Calculated properties

Q: What does r²SCAN give for Au5Ba2Ge3 (space group P-4m2)?
A: The near-Fermi-level density of states (DOS, window half-width ≈ 0.4 eV) is 0.318 states/eV per atom.

Q: What does GGA-PBEsol give for Nb2MoVS8 (space group Pmm2)?
A: The near-Fermi-level density of states (DOS, window half-width ≈ 0.4 eV) is 0.525 states/eV per atom, the spin polarization P close to the Fermi level is -6.45 % and the maximum site-projected spin moment is 1.068 μ_B.

Q: What does LDA give for Al5GaNi6 (space group Cmmm)?
A: The near-Fermi-level density of states (DOS, window half-width ≈ 0.4 eV) is 0.453 states/eV per atom.

Task: estimate the GGA-PBEsol result for CuAuIn (space group Imma).
Answer: near-Fermi-level density of states (DOS, window half-width ≈ 0.4 eV) 0.315 states/eV per atom

Task: estimate the vdW-DF-cx result for Zr3Ta2C5 (space group C2/m).
Answer: near-Fermi-level density of states (DOS, window half-width ≈ 0.4 eV) 0.266 states/eV per atom

Q: What does GGA-PBEsol give for a neutral Sr vacancy in SrY3Zn4 (space group P4/mmm) (32-atom cell)?
A: The near-Fermi-level density of states (DOS, window half-width ≈ 0.4 eV) is 0.828 states/eV per atom.

Task: estimate the GGA-PBEsol result for Al2CoPt6 (space group Fmmm).
Answer: near-Fermi-level density of states (DOS, window half-width ≈ 0.4 eV) 0.729 states/eV per atom, spin polarization P close to the Fermi level -34.15 % and maximum site-projected spin moment 1.403 μ_B

Task: estimate the r²SCAN+rVV10 result for a neutral vacancy on the W sublattice (V(W)) (next to 2 Mo and 6 Ta) in MoTa5W6 (space group Immm) (24-site supercell).
Answer: near-Fermi-level density of states (DOS, window half-width ≈ 0.4 eV) 0.719 states/eV per atom

Task: estimate the r²SCAN+D3(BJ)+SOC result for neutral H in an interstitial position (H(i)) in Mo5Pt2Ti (space group P-4m2) (32-site supercell).
Answer: near-Fermi-level density of states (DOS, window half-width ≈ 0.4 eV) 0.920 states/eV per atom

Q: What does BEEF-vdW give for HfSe6SnTa (space group Cm)?
A: The near-Fermi-level density of states (DOS, window half-width ≈ 0.4 eV) is 0.300 states/eV per atom.

Q: What does HISS give for substitutional Si on the As site (Si(As)) in AsGe2La4 (space group I-42d) (1-in-4 replacement)?
A: The near-Fermi-level density of states (DOS, window half-width ≈ 0.4 eV) is 0.591 states/eV per atom.

Task: estimate the GGA-PBEsol result for SrPd (space group C2/m).
Answer: near-Fermi-level density of states (DOS, window half-width ≈ 0.4 eV) 0.661 states/eV per atom

Task: estimate the vdW-DF-cx result for substitutional Bi on the Mn site (Bi(Mn)) (12-fold site) in Mn4N (tetramanganese nitride) (space group Pm-3m) (x_Bi = 6.25%) (remark: doubtful).
Answer: near-Fermi-level density of states (DOS, window half-width ≈ 0.4 eV) 0.978 states/eV per atom, spin polarization P close to the Fermi level 15.44 %, cell spin magnetic moment 0.890 μ_B and maximum site-projected spin moment 2.653 μ_B

Task: estimate the vdW-DF2 result for a neutral native Ge interstitial (Ge(i)) in Ge2Ni7PdSi6 (space group Pm) (32-site supercell).
Answer: near-Fermi-level density of states (DOS, window half-width ≈ 0.4 eV) 0.327 states/eV per atom

Task: estimate the rMS-RPBEl result for Zr substituting for Nb (site 3 of 3) in Nb3WV2C6 (space group Pm) (1 in 6).
Answer: near-Fermi-level density of states (DOS, window half-width ≈ 0.4 eV) 0.412 states/eV per atom

Task: estimate the HISS result for Co2Au10InSn3 (space group Cm).
Answer: near-Fermi-level density of states (DOS, window half-width ≈ 0.4 eV) 0.239 states/eV per atom, spin polarization P close to the Fermi level -4.40 % and maximum site-projected spin moment 1.963 μ_B